compound	symmetry	system	method	result
Ni6 Sb1 Ta1	Cmmm, #65	fixed Ni6BiSb cell	PET-OMat-S (machine-learned potential)	lowest optical phonon at the zone centre (negative if imaginary) 77.55 cm⁻¹
O8 Sn1 Sr1 V2	P-3m1, #164	-3% equibiaxial strain in (11-20)	HSE06+BSE	binding energy of the lowest direct exciton 1.730 eV; energy of the lowest bright exciton 3.815 eV; refractive index at 589 nm with excitons 1.968